DFT results

According to r2SCAN, an In atom (bonded to 5 O at 2.00 to 2.65 Å) in low-density amorphous InGaZnO4 (5.24 g/cm³) (defect-free, quenched sample 8) (remark: such values missed their lab check, which had only other elements; a learned potential made the glass) has a quadrupole coupling C_Q of ¹¹⁵In of -344 MHz and a field-gradient asymmetry η of 0.72.